Simulation summary

formula	case	method	remark	result
gas-phase reaction Cu(hfac)(vtms) → Cu(hfac) + SiMe3(vinyl)	hfac: hexafluoroacetylacetonato, vtms: vinyltrimethylsilane	a collision-limit estimate on PBE0-D3(BJ)	not checked against measurements	log10 of the upper-bound first-order rate constant (s⁻¹) in the high-pressure limit at 200 °C -0.4; log10 of the upper-bound first-order rate constant (s⁻¹) in the high-pressure limit at 300 °C 3.1; log10 of the upper-bound first-order rate constant (s⁻¹) in the high-pressure limit at 400 °C 5.6
the gas-phase dissociative electron attachment e⁻ + CrO(OH) → Cr(OH) + O⁻	-	r2SCAN-D4//ωB97X-D3(BJ)	not checked against measurements	E_th (thermochemical, 0 K) 4.13 eV
second transition state in the aqueous cleavage of the Si-Cl bond of Si(OSiH3)2(OH)-Cl (a cluster model of SiO2 with leftover Cl) by acid hydrolysis with H3O⁺	3 further explicit waters, etchant at 1 mol/L, associative path; at this point: Si-Cl breaks and H transfer	ωB97M-V/SMD//B3LYP-D4	-	Wiberg bond index (WBI) for the Si-Cl bond to the departing group 0.33; IAO charge on the central Si atom 1.86 e; intrinsic atomic orbital (IAO) charge of the departing chlorine -0.65 e
gas-phase protolysis RuCp2 + HCOOH → Ru(HCOO)Cp + CpH	-	ωB97M-V//ωB97X-D3(BJ)	this method missed its lab check on activation energies; the saddle lies below the separated products	ΔH‡ (298 K, singlet path, vs. separated reactants) 190.0 kJ/mol